Formula	System	Method	Remark	Average displacement of first-nearest-neighbor atoms away from the defect site [Å]	Maximum host-atom displacement [Å]
Heusler VFe2Sn	neutral vacancy on the vanadium sublattice, simulation box of 32 atoms	DFT (PBEsol)	not the ground state	0.109	0.109